First-principles data

bare MgO(100) surface, ordered monolayer of the sulfonic acid C8H18O3S (R-SO3H → RSO3* + H*, R = octyl, H* on a surface anion) by rev-vdW-DF2 (remark: not checked against measurements; a small difference, which magnifies errors) → incremental reaction energy per added molecule (3.25 → 3.79 nm⁻², negative if exothermic) -0.3 eV, incremental reaction energy per added molecule (3.79 → 4.55 nm⁻², negative if exothermic) -3.7 eV
gaseous V(NtBu)H3, name: (tert-butylimido)trihydridovanadium by B2GP-PLYP-D3(BJ)//ωB97X-D3(BJ) (remark: not checked against measurements; lacks the spin-orbit correction) → adiabatic ionization energy (AIE) including structural rearrangement of the cation 7.29 eV
CaAg2 (space group Imma) by PBEsol (remark: not checked against measurements) → ballistic conductance per unit area across the (001) plane 0.481 ×10¹⁵ S/m², ballistic conductance per unit area across the (100) plane 0.559 ×10¹⁵ S/m², ballistic conductance per unit area across the (010) plane 0.423 ×10¹⁵ S/m², ballistic conductance per unit area across the (110) plane 0.553 ×10¹⁵ S/m², ballistic conductance per unit area across the (101) plane 0.550 ×10¹⁵ S/m², ballistic conductance per unit area across the (011) plane 0.450 ×10¹⁵ S/m²
wurtzite GaN co-doped with Zn (16.7% of cation sites) and Si (16.7% of cation sites), uniform switching path through layered-hexagonal, (0001) film, ε_biax = +2%, one quasirandom Ga32Zn8Si8N48 cell by r²SCAN+rVV10 → mean anion–cation relative displacement 1.208 Å, path-averaged Z* per anion -3.04 e
α-cristobalite SiO2(101) with a single-silanol density of 4.9 nm⁻², band of the C-C stretch of CH3 bonded to C (mixed with the rock of CH3 bonded to C; the higher in wavenumber of 2 such; 2 modes per cell) at the reacting site after the step O-SiMe3* + [AlMe2(OiPr)]2 → O-Al2Me3(OiPr)2* + SiMe4 (earlier: SiMe3(NMe2) binds at O-H and loses NMe2 as HNMe2), 1.6 nm² per periodic cell by PBEsol (remark: not checked against measurements; the product may have lower forms) → per-cell infrared absorption intensity for light polarized normal to the surface 8.1 km/mol
bilayer of α-In2Se3-type Al2Se3 (fourfold side down) in AbBcA BcCaB stacking, registry given bottom first, anions in caps by HSE06-D3(BJ) on r²SCAN+rVV10 geometries (remark: not checked against measurements) → Δφ (electrostatic potential in vacuum, above minus below) -3881.6 mV
gaseous W(CO)5(py)⁺, doublet, cation of: pentacarbonyl(pyridine)tungsten by ωB97X-D3(BJ) → ZPE 3.616 eV
amorphous InGaZnO4 (cooled at 3 K/ps), Zn atom (bonded to 5 O; 3.85 Å from the defect) at an O vacancy (charge +2; the missing O was bonded to 1 Ga and 2 Zn; nearest metals Zn at 2.1 Å, Ga at 2.1 Å, Zn at 2.9 Å, In at 2.9 Å and Ga at 3.1 Å) by r2SCAN (remark: not checked against measurements; a learned potential made the glass; includes a lasting rearrangement of the glass; without the cell's charged background, about 0.2 eV higher per unit of positive charge; with the core hole its sign may differ) → initial-state contribution to the Zn 1s binding energy shift from the average over Zn atoms in the defect-free film 0.14 eV, initial-state contribution to the Zn 1s binding energy shift, referenced to the same atom with no defect present -0.04 eV
O vacancy near the HfO2/SiO2/Si0.75Ge0.25(001) interface (Si0.75Ge0.25 strained to Si), 1.2 Å into the amorphous SiO2 from interface 1, the upper (001) face of Si0.75Ge0.25 against SiO2, total charge 0, reaction: Si-Si + HF → Si-F + H-Si by HSE06 (remark: one path at one site in one model; may include a change elsewhere in the stack; not checked against measurements) → forward barrier height 0.98 eV, reverse barrier 3.37 eV, E_FS − E_IS -2.40 eV
the reaction CH3CH(CH3)OH* → CH3CH(CH2)OH* + H* on Mo(110) precovered with 10.7 CO per nm², 1.12 nm² cell by RPBE//rev-vdW-DF2 → apparent activation barrier, referenced to the gas-phase reactant 3.10 eV
dissociation of adsorbed (CH3)3CNH2 to adsorbed CH3C(CH2)(CH3)NH2 and H on Rh(111) with 1.9 preadsorbed acetylacetonate ligands per nm², 1.57 nm² cell, acac: acetylacetonate by harmonic transition-state theory on optB88-vdW//rev-vdW-DF2 (remark: the same calculation in rev-vdW-DF2 missed its lab check on clean surfaces' barriers; any barrier to entering the layer is left out; may be too fast, as any rise to the separated fragments isn't counted) → log10 of the reactive sticking coefficient at 300 °C, neglecting site blocking by the layer 0.0
bare TiN(100) surface, reaction Zr(NEtMe)4 → Zr(NEtMe)3* + NEtMe* (dissociative adsorption), in-plane supercell area 1.16 nm² by RPBE//r²SCAN+rVV10 (remark: r2SCAN+rVV10 missed its lab check on barriers; a higher saddle may lie on the way; crowded by its periodic images; the saddle covers only a later part of the step) → transition-state energy relative to the adsorbed state 1.04 eV, apparent activation energy (TS relative to the separated reactants) 2.32 eV, overall barrier height, largest energy difference between any state and a later, higher one 2.32 eV
substrate-free ZrO2 film 6 cation layers thick, cut parallel to the (001) plane of the monoclinic P21/c crystal, 2×1 cell, bare, 1 Al_Zr + 1 H_i per 54 Å² cell, dopants in the second cation layer by r²SCAN+rVV10 (remark: this method missed its lab check) → dopant segregation energy referenced to the central layers of the film (negative values favour segregation) -0.831 eV per Al
the reaction Ru(acac)2(CO)2* → Ru(acac)2(CO)* + CO* on Ru(0001) precovered with 7.5 O per nm², 1.59 nm² cell, acac: acetylacetonate by optB88-vdW//rev-vdW-DF2 (remark: the same calculation in rev-vdW-DF2 missed its lab check on clean surfaces' barriers) → forward activation barrier from the adsorbed reactant 0.36 eV, transition-state destabilization relative to the clean surface, both energies referenced to the gas (positive = less stable) 1.15 eV
C-type Y2O3, N dopant on an O site, total spin moment of 1 μB in the +2 charge state and 0 μB in the +1 charge state by r2SCAN (remark: one charge is never the lowest (negative U); the spin is unsure) → mass-weighted structural difference ΔQ = (Σ m_i ΔR_i²)^½ between charge states +2 and +1 2.12 amu^½ Å, maximum displacement of any atom between the q = +2 and q = +1 geometries 0.12 Å
fluorinated α-Al2O3(0001), with 10.2 F per nm², reaction Al(CF3COO)3* → Al vacancy + Al(CF3COO)3(g) at a top Al atom (originally bonded to 3 F and 3 O), in a rebuilt form of the surface, 1.37 nm² cell by HSE06-D3(BJ)//r²SCAN+rVV10 (remark: not checked against measurements; a state may be metastable; the surface has many rebuilt forms, and lower ones may exist) → desorption energy of the etching product 5.64 eV
(0001) surface of β-Si3N4 with NH2 and NH coverages of 6.0 and 6.0 nm⁻², Cl atom (in Cl4H5HfN3Ta; bonded to Ta; Cl-Ta 2.42 Å; one of 3 alike) of the adsorbed product of the step Hf-N-H* + TaCl5 → Hf-N-TaCl4* + HCl (earlier: HfCl4 binds at N-H and loses Cl as HCl, then NH3 replaces the grafted group's Cl with NH2, releasing HCl (three times)), at a coverage of 0.67/nm² by r²SCAN ΔSCF on r²SCAN+rVV10 geometries (remark: not checked against measurements; the product may have lower forms) → Cl 2p3/2 core-electron binding-energy shift relative to molecular TaCl5 in the gas phase, Cl bound to Ta, mean over 5 atoms -4.00 eV, initial-state Cl 2p3/2 core-level shift vs. Cl bonded to Ta in gas-phase TaCl5, averaged over 5 such atoms -3.15 eV, screening contribution to the Cl 2p3/2 CLS with respect to Cl bonded to Ta in TaCl5(g), averaged over 5 such reference atoms -0.85 eV
AlN (space group P63mc), Ga on Al's site at the perfect basal screw dislocation, Burgers vector 1/3⟨11-20⟩, line along ⟨11-20⟩, core structure: shuffle set, in the middle of a six-membered ring, one defect per 12.4 Å of line by r2SCAN (remark: not checked against measurements) → charge transition level ε(0/-2) at the dislocation core, relative to the bulk VBM 4.10 eV
rock salt GaN with Sr on 4.17% of the cation sites and Ti on 4.17% of the cation sites, stress-free, one quasi-random Ga44Sr2Ti2N48 cell by PBEsol (remark: the same calculation in r2SCAN+rVV10 missed its lab check) → total energy difference with respect to the wurtzite phase 742.9 meV per formula unit
(2×1)-reconstructed Si(001) slab with the remaining surface sites capped by H atoms, reaction CH3* + H* → CH4(g) (recombinative desorption) at facing atoms of two dimer rows (Si-CH3 and Ge-H), A_cell = 2.36 nm² by transition-state theory on r²SCAN+rVV10 (remark: this method missed its lab check on barriers) → base-10 logarithm of the rate constant in s⁻¹ for crossing the activation barrier at 400 °C -6.9, base-10 logarithm of the rate constant in s⁻¹ for crossing the activation barrier at 600 °C -2.4, base-10 logarithm of the rate constant in s⁻¹ for crossing the activation barrier at 800 °C 0.5, base-10 logarithm of the rate constant in s⁻¹ for crossing the activation barrier at 1000 °C 2.4
clean W(110), C atom (bonded to 2 H, N and C, and to W of the surface) of intact adsorbed Hf(NEtMe)4, at a coverage of 0.67/nm² by RPBE ΔSCF on r²SCAN+rVV10 geometries (remark: not checked against measurements) → core-level C 1s binding-energy shift (relative to C bonded to 2 H, N and C in gaseous Hf(NEtMe)4, after adding the adsorbate-free surface's work function) -0.50 eV
clean Pt(111), ordered monolayer of the phosphonic acid C4H11O3P (R-PO(OH)2 → RPO3* + H2, R = butyl) by BEEF-vdW on rev-vdW-DF2 geometries (remark: not checked against measurements; a small difference, which magnifies errors) → incremental reaction energy per added molecule (3.75 → 4.28 nm⁻², negative if exothermic) 0.6 eV, incremental reaction energy per added molecule (4.28 → 5.00 nm⁻², negative if exothermic) 1.5 eV
P42/nmc tetragonal ZrO2, Sc on 12.5% of cation sites, compensating O vacancies on 3.12% of O sites, in-plane lattice fixed to the polar phase's (001) plane at +2% biaxial strain, most stable orientation of this phase, one Zr28Sc4O62 special quasirandom structure by LDA (remark: the same calculation in r2SCAN+rVV10 missed its lab check; the tetragonal cell is distorted, and is tetragonal only on average) → average low-frequency dielectric constant at constant strain 18.1, static permittivity normal to the film at fixed strain, with its fourfold axis in the film's plane 19.1, smallest principal static relative permittivity, strain-clamped 15.5, intermediate principal static dielectric constant (strain-clamped) 19.4, largest principal low-frequency dielectric constant, clamped (fixed strain) 19.6
1T-HfS2, Mn at an interstitial site by HSE06 (remark: a lower state may be missing; a further charge may be stable; this method missed its lab check) → highest stable defect charge state 2 e, lowest stable defect charge state 0.00 e